First-principles data

TaSi (space group Cmmm) / PBEsol / DOS within ~0.2 eV of E_F 0.417 states/eV per atom
gamma-ZrH / LDA / DOS within ~0.2 eV of E_F 0.546 states/eV per atom / average band velocity magnitude at E_F 3.516 10⁵ m/s
Hf2TiC2N (space group P-3m1) / WC / DOS within ~0.2 eV of E_F 0.181 states/eV per atom
Cr3Mn3Pt2 (space group P-6m2), at the lattice parameters of Mo3Mn3Pt2 / PBE (remark: doubtful) / DOS within ~0.2 eV of E_F 1.103 states/eV per atom